First-principles data

According to DFT-PBE, IrCoCuAl in F-43m has a lowest optical phonon at the zone centre (negative if imaginary) of 155.2 cm⁻¹.